Computed values

HfPt2S3Se3 (Cm) | LDA (remark: doubtful: it includes the strain energy of another functional's geometry) | ΔEf -0.78 eV atom⁻¹